Simulation summary

| Formula | Symmetry | System | Functional | Remark | Result |
|---|---|---|---|---|---|
| Y3ScIn2N6 | Pmmm | - | SevenNet-l3i5 (machine-learned potential) | - | shear modulus (Hill average) 86.36 GPa; Young's modulus (Hill average) 219.4 GPa; highest zone-centre vibration of the computed cell 541.0 cm⁻¹; energy of mixing from YScN2 and YInN2 in the Pmmm structure 20.37 meV/atom; Poisson's ratio (Hill average) 0.270; longitudinal speed of sound in a polycrystal 6.600 km/s |
| In2AlP3 | C2221 | neutral P vacancy (next to 2 Al and 2 In), 24-atom cell, from the pure elements | hybrid DFT (HSE06) | doubtful: it includes the strain energy of another functional's geometry | formation energy 3.56 eV |
| Sr2SI2 | C2/m, #12 | - | r²SCAN+D3(BJ) | - | shear modulus (Hill average) 10.42 GPa; Young's modulus (Hill average) 26.43 GPa; Poisson's ratio (Hill average) 0.268; elastic constant C11 44.51 GPa; elastic constant C12 12.76 GPa; elastic constant C13 9.41 GPa |
| ordered Hf0.5Ti1.5Pd (110) surface | P4mm, #99 | 8.8-Å-thick slab | r²SCAN+rVV10 | - | work function 4.07 eV |
| FrK2F3 | P-3m1 | - | AK13 | - | mean electronic relative permittivity 1.978; long-wavelength refractive index (mean over directions) 1.407 |
| Ga4CuPt | P4/mmm, #123 | - | DFT (PBEsol) | - | formation energy -0.35 eV/atom |
| ordered Cd0.5Hg0.5Te | P3m1, #156 | Zn incorporated on the Hg sublattice (site 2 of 2), 1 out of 8 | DFT (PBEsol) | - | substitution energy -0.41 eV |
| Mg2ZnHgTe4 | Pm | - | DFT (PBEsol) | - | longitudinal speed of sound in a polycrystal 3.359 km/s; transverse speed of sound in a polycrystal 1.651 km/s; elastic Debye temperature 173.4 K |
| AlInZnTe4 | I-4, #82 | Pb incorporated on the Al sublattice, 1 out of 5 | DFT (LDA) | - | net spin moment of the cell 0.988 μB; largest spin moment on one atom 0.205 μB |
| 1T-NbTe2 | P-3m1, #164 | Sn incorporated on the Te sublattice, 25% Sn doping | optPBE-vdW | - | density of states within about 0.4 eV of the Fermi level 0.602 states/eV per atom |
| Cr2Rh3Zn | P4/mmm | - | hybrid DFT (HSE06) | - | density of states within about 0.2 eV of the Fermi level 0.467 states/eV per atom; spin polarisation near the Fermi level 45.74 %; largest spin moment on one atom 3.063 μB |
| ordered Zr0.75Ti0.25S2 | R-3m, #166 | sheet, number of layers: 3 | rVV10 | - | ionization potential 6.43 eV |